Calculated properties

Calculations on Al8PAs7 (Pm) with DFT (PBE) yield a volume of 23.2 Å³ per atom.